[rev-vdW-DF2] clean β-Ga₂O₃(010) slab, ordered monolayer of the sulfonic acid C8H18O3S (R-SO3H → RSO3* + H*, R = octyl, H* on a surface anion), 1.46 molecules per nm², 1 per cell (remark: this kind of calculation missed its lab check): z_max(molecules) − z_max(uncoated surface), excluding H atoms = 3.4 Å
[rev-vdW-DF2] clean RuAl(110) surface, ordered monolayer of the phosphonic acid C12H24F3O3P (R-PO(OH)2 → RPO3H* + ½ H2, R = 12,12,12-trifluorododecyl), 3.99 molecules per nm², 1 per cell (remark: this kind of calculation missed its lab check; r2SCAN+rVV10's magnetism here may be an artefact): z_max(molecules) − z_max(uncoated surface), excluding H atoms = 15.1 Å